Simulation summary

P in place of one Ti atom 4.0 Å below the Al-terminated Al3Ti(110) surface, P relaxes off the site
functional: RPBE on rescaled rev-vdW-DF2 geometries
remark: the same calculation in rev-vdW-DF2 missed its lab check on pure metals
E$_{subst}$ for P replacing Ti, with μ(P) = E(PH$_{3}$, gas) − (3/2)E(H$_{2}$, gas) and μ(Ti) = E(solid Ti) per atom: 1.82 eV

the gas-phase dissociation AlMe(NH2)⁺ → Al(NH2) + CH3⁺
functional: ωB97M-V//ωB97X-D3(BJ)
remark: not checked against measurements
energy of dissociation at 0 K: 5.03 eV

amorphous HfO$_{2}$ surface bearing 6.7 OH groups per nm², reaction O-H* + MoO2Cl2 → O-MoO2Cl* + HCl at a full inhibitor layer of trimethoxy(propyl)silane (bound by Si(nPr)(OMe)3 + H* → SiC5H13O2* + CH4O; 2.5 per nm²), less one molecule per cell,, 1.19 nm² supercell, gas pressure 10 Pa
functional: transition-state theory on ωB97M-V//r²SCAN+rVV10
remark: not checked against measurements; an unconfirmed saddle; one patch of a glass that a learned potential made; the separated products may be too high; with estimated vibrations
lg(r$_{net}$ / s⁻¹) per site, competing pathways excluded, T = 250 °C: 3.5
lg(r$_{net}$ / s⁻¹) per site, competing pathways excluded, T = 400 °C: 3.8
lg(r$_{net}$ / s⁻¹) per site, competing pathways excluded, T = 550 °C: 3.3

fcc Cu(111)/bcc Mo(110)/fcc Cu(111) sandwich with 4 atomic layers of Mo, layers given from bottom to top, coincidence supercell of 10:8:10 surface cells, strain ≤ 1.1%, close-packed directions rotated by 6° then 6° from one crystal to the next, both leads in the same orientation
functional: RPBE
remark: the same calculation in r2SCAN missed its lab check; an idealized interface
work of adhesion between the molybdenum and the upper copper: 2.86 J m⁻²

layered hexagonal (held flat) AlN with Sc on 16.7% of the cation sites, stress-free, one quasi-random Al40Sc8N48 cell
functional: DFT-r2SCAN
remark: not checked against measurements
ΔE relative to wurtzite: 153.3 meV per formula unit

isolated neutral C–Fe diatomic system, ΔE = E$_{pair}$ − ΣE_atom, lowest electronic state identified
functional: scalar-relativistic LDA
remark: not checked against measurements
interaction energy ΔE$_{int}$ at 0.8 Å: 45.79 eV
interaction energy ΔE$_{int}$ at 0.9 Å: 22.44 eV
interaction energy ΔE$_{int}$ at 1 Å: 9.673 eV
interaction energy ΔE$_{int}$ at 1.1 Å: 2.143 eV
interaction energy ΔE$_{int}$ at 1.2 Å: -2.278 eV
interaction energy ΔE$_{int}$ at 1.3 Å: -4.736 eV

InGaZnO$_{4}$ (R3m) with [Zr_Ga] = 7.7×10²⁰ cm⁻³ (6.25% of all Ga sites), crystalline, separate Ga and Zn layers, periodic dopants (q = 0), undoped r2SCAN cell, w/o SOC
functional: TASK on r²SCAN geometries
remark: the same calculation in HSE06 missed its lab check
theoretical doping-induced band gap change between the host-like band edges: 0.037 eV

gaseous InMe(Me-amd), name: (N,N'-dimethylacetamidinato)(methyl)indium
functional: ωB97M-V//ωB97X-D3(BJ)
ΔE$_{relax}$ (cation, neutral geometry → cation geometry): -1.16 eV
energy of the relaxed anion relative to the anion at the neutral geometry: -0.49 eV

ZnO (space group No. 186), slip by 1/3[-12-10] on (10-10), n-type with n = 10×10²⁰ /cm³, glide between planes spaced 1.87 Å
functional: HSE06 on r²SCAN geometries
remark: not checked against measurements
unstable stacking energy, atoms relaxed only perpendicular to the fault plane: 1174 mJ/m²

amorphous Si3N4 with 4.3 NH2 and 4.3 NH per nm², reaction [C6H4N3]* + MoO2Cl2 → Cl* + [C6H4N3]MoO2Cl at a full inhibitor layer of benzotriazole (bound by benzotriazole + NH2* → C6H4N3* + NH3; 3.4 per nm²), less one molecule per cell,, 1.16 nm² cell
functional: rev-vdW-DF2//r²SCAN+rVV10
remark: not checked against measurements; from a constrained structure, not a true saddle; its edge-sharing tetrahedra may be unusually reactive; one patch of a glass that a learned potential made; the slab has a lower form
energy of the transition state with respect to the separated reactants: 0.09 eV
activation barrier from the adsorbed state: 1.10 eV

monoclinic ZrO$_{2}$, space group P21/c, at the equilibrium lattice parameters
functional: r²SCAN+rVV10
monoclinic β angle: 99.2 degrees
volume per cation: 35.04 Å3

Si, substitutional Ta atom, S = 1 center with charge -1, pseudo-T$_{d}$ symmetry
functional: DFT-HSE06
integrated spin density summed over all Si sites: 0.76 electrons
integrated spin density summed over all Ta sites: 1.25 electrons

amorphous InGaZnO$_{4}$ with 6.9 OH groups per square nanometer, reaction O-H* + ZnEt2 → O-ZnEt* + C2H6 (first ligand exchange), surface supercell of 1.16 nm²
functional: transition-state theory on rev-vdW-DF2//r²SCAN+rVV10
remark: r2SCAN+rVV10 missed its lab check on barriers; one patch of a glass that a learned potential made
lg(k/s⁻¹), adsorbed state → TS, at 100 °C: 7.0
lg(k/s⁻¹), adsorbed state → TS, at 200 °C: 8.3
lg(k/s⁻¹), adsorbed state → TS, at 300 °C: 9.0
lg(k/s⁻¹), adsorbed state → TS, at 400 °C: 9.6

the transition state in the aqueous cleavage of the Zr-N bond of Zr(OH)3-NH2 (a cluster model of the oxidised surface of a nitride of Zr) by acid hydrolysis with H3O⁺, 3 further explicit waters, etchant at 1 mol/L, hydrolysis; at this point: Zr-N breaks
functional: B3LYP-D4/C-PCM
length of the Zr–N bond to the leaving group: 3.127 angstrom
imaginary frequency magnitude: 90 cm⁻¹

the product complex of the gas-phase silylation Hf(CH3O)4 + SiH4 → Hf(CH3O)3(SiH3) + CH3OH, singlet
functional: ωB97X-D3(BJ)
entropy change from the isolated reactants at 298 K and 1 bar: -126.9 J/(mol K)
Hirshfeld charge of the first reactant fragment: 0.07 e

the gas-phase oxidative addition MoCl4 + N2H4 → Mo(NH2)2Cl4
functional: ωB97X-D3(BJ)
remark: the path may end in a higher isomer of the product
change in entropy from reactants to products at 298 K and 1 bar: -187.5 J/(mol K)
vibrational zero-point term in Δ$_{r}$H: 1.1 kJ mol⁻¹

the gas-phase reaction TeHF → Te + HF
functional: transition-state theory on r²SCAN-D4//PBE0-D3(BJ)
remark: not checked against measurements; the products need a change of spin
log10 of the HPL rate constant k∞ in s⁻¹ at 200 °C: -5.5
log10 of the HPL rate constant k∞ in s⁻¹ at 300 °C: -2.2
log10 of the HPL rate constant k∞ in s⁻¹ at 400 °C: 0.1

gas-phase reaction InH2Cl → InH + HCl
functional: ωB97M-V//PBE0-D3(BJ)
remark: not checked against measurements
one-step enthalpic barrier at 298 K: 192.9 kJ mol⁻¹
Gibbs activation energy of the one-step reaction at 298 K and 1 bar: 191 kJ mol⁻¹
Gibbs activation energy of the one-step reaction at 500 K and 1 bar: 189 kJ mol⁻¹
Gibbs activation energy of the one-step reaction at 700 K and 1 bar: 189 kJ mol⁻¹

gas-phase reaction SnH3(vinyl) → SnH4 + C2H2
functional: r²SCAN-D4//PBE0-D3(BJ)
remark: not checked against measurements
one-step enthalpic barrier at 298 K: 328.0 kJ mol⁻¹

amorphous Ta$_{2}$O$_{5}$ surface bearing 4.7 OH groups per nm², H2O adsorbed on a full inhibitor layer of acetylacetone (enol) (bound by Hacac + OH* → C5H7O2* + H2O; 3.1 per nm²), 1.27 nm² supercell, gas pressure 10 Pa
functional: transition-state theory on optB88-vdW//r²SCAN+rVV10
remark: r2SCAN+rVV10 missed its lab check on layers' densities and losses; one patch of a glass that a learned potential made; the slab has a lower form
log10 of the equilibrium site occupancy (fraction of sites) by the intact molecule at 250 °C, neglecting reactions: -6.4

the aqueous cleavage of the Si-O bond of Si(C2H5)(OH)2-OSiH3 (a cluster model of a low-k film or a silane's monolayer) by acid hydrolysis with H3O⁺, 3 further explicit waters, etchant at 1 mol/L, associative path
functional: r²SCAN-D4/SMD//B3LYP-D4
remark: this method missed its lab check; probably too high, as the hydronium must stay beside the bond
ΔG$_{RC}$ relative to isolated reactants (T = 25 °C): 26.5 kJ mol⁻¹
ΔG‡(TS1) relative to separated reactants (Si–O formation + 2 H transfers, 25 °C): 88.4 kJ mol⁻¹
Gibbs free energy of the intermediate (adduct) relative to the separated reactants at 25 °C: 87.9 kJ mol⁻¹
G$_{rel}$ of transition state 2 (H transfer and Si–O bond rupture, 25 °C, zero at the isolated reactants): 86.2 kJ mol⁻¹
relative Gibbs energy of the post-reaction complex (25 °C, separated reactants as zero): 46.5 kJ mol⁻¹

Gd/Ta co-substituted Hf$_{0.5}$Zr$_{0.5}$O$_{2}$ (monoclinic, P21/c) with cation fractions of 3.12% and 3.12%, respectively, zero pressure, one Hf$_{15}$Zr$_{15}$GdTaO$_{64}$ SQS
functional: DFT-HSE06
remark: not checked against measurements
pseudocubic short-axis length: 5.147 angstrom
pseudocubic lattice parameter b$_{pc}$, with a$_{pc}$ ≤ b$_{pc}$ ≤ c$_{pc}$: 5.191 angstrom
longest pseudocubic lattice constant: 5.320 angstrom

elementary step BHOC(CH$_{3}$)(CHC(CH$_{3}$)(O))(ads) → acac(ads) + BH(ads) on the Rh(111) surface, acac: acetylacetonate
functional: optB88-vdW//rev-vdW-DF2
remark: not checked against measurements
reaction energy relative to isolated adsorbed species, without coadsorbate interactions: 0.57 eV

monoclinic Ga$_{2}$O$_{3}$, Cl–N complex ($\mathrm{Cl_{O}}$–$\mathrm{N_{O}}$), charge-state-specific ground-state geometry
functional: DD-r²SCAN
remark: not checked against measurements
relaxation volume at charge +1, Fermi level at the top of the valence band: 11.9 Å3
trace of the relaxation volume tensor for q = +1, E$_{F}$ at the CBM: 19.1 Å3

Pd$_{2}$In$_{3}$ (space group No. 164)
functional: r²SCAN + Boltzmann transport
remark: this method missed its lab check
electron mean free path λ along a at 295 K, from the ρλ product and the phonon-limited resistivity: 17.2 nm
phonon-limited electron mean free path at 295 K along the c axis, calculated as ρλ divided by the phonon-limited resistivity: 16.5 nm
a-axis electron mean free path at 295 K (current-weighted average): 18.1 nm
c-axis electron mean free path at 295 K (current-weighted average): 17.2 nm

SiCl$_{2}$N(CH$_{3}$)$_{2}$* dissociation into N(CH$_{3}$)$_{2}$* + SiCl$_{2}$* on the silicon-terminated (210) surface of TiSi (b < c < a setting)
functional: harmonic transition-state theory on RPBE//rev-vdW-DF2
log₁₀ of the forward rate constant k$_{f}$ (s⁻¹) at 200 °C: 7.6
log₁₀ of the forward rate constant k$_{f}$ (s⁻¹) at 300 °C: 8.6
log₁₀ of the forward rate constant k$_{f}$ (s⁻¹) at 400 °C: 9.4
log₁₀(k_−1/s⁻¹), reverse step, per site with θ = 1 for each reacting adsorbate, T = 300 °C: 11.8

gaseous Au(CO), name: carbonylgold
functional: ωB97X-D3(BJ)
ω_1 (harmonic, 3 modes in ascending order): 193 cm⁻¹
ω_2 (harmonic, 3 modes in ascending order): 306 cm⁻¹
ω_3 (harmonic, 3 modes in ascending order): 2139 cm⁻¹

CdSe (space group No. 186), I2 stacking fault on (0001)
functional: PBEsol on r²SCAN geometries
planar fault energy: -3.0 mJ/m²

clean Au(111), ordered monolayer of the thiol C12H26S (R-SH → RS* + ½ H2, R = dodecyl), 3.92 × 10¹⁴ molecules/cm², 2 per cell
functional: rev-vdW-DF2
remark: this kind of calculation missed its lab check; without the metal adatoms that real thiolates bind; such changes were mostly too negative; without the herringbone reconstruction
work-function modification Δϕ due to the coating: -1.41 eV

a-InGaZnO (In:Ga:Zn = 5:1:6), O atom (of a hydroxyl; neighbours Zn at 2.03 Å (which has 4 O), In at 2.29 Å (5 O); H at 0.988 Å; 0.99 Å from the defect) at interstitial H (charge -1; as a hydroxyl; nearest metals In at 2.6 Å, Zn at 2.6 Å, In at 2.7 Å, Zn at 2.7 Å and In at 2.8 Å)
functional: LAK ΔSCF on r²SCAN geometries
remark: a learned potential made the glass; the structure isn't a minimum in HSE06; it may ionize in a larger cell; metals trap two of the electrons, and in HSE06 such forms are almost never as stable as charge +1; without the cell's charged background, about 0.2 eV higher per unit of positive charge
XPS chemical shift ΔE$_{b}$ of the O 1s level relative to its mean in the defect-free film: 0.62 eV

ion-pair production in the gas phase (e + SiHBr → SiH⁺ + Br⁻ + e)
functional: CCSD(T)//ωB97X-D3(BJ)
remark: not checked against measurements
thermochemical threshold at 0 K: 8.35 eV

gaseous ZnCp2, name: bis(cyclopentadienyl)zinc
functional: ωB97M-V//ωB97X-D3(BJ)
ΔE$_{relax}$ (cation, neutral geometry → cation geometry): -0.28 eV